Simulation summary

r²SCAN+rVV10 predicts that monoclinic PdTeSe4 (C2/m, monoclinic) has an elastic modulus c46 of 17.8 GPa.